Computed values

Calculations on Ga5ScN6 [#156] (on the lattice of Ga5AlN6) with DFT-PBEsol yield a computed VBM–CBM gap of 2.24 eV.